PBE+D3(BJ) gives a neutral Sb-site vacancy (site 2 of 3) in BiSb3Se2Te4 [P1] (30-atom simulation cell, with respect to the elemental phases) a formation energy E_f of 1.84 eV.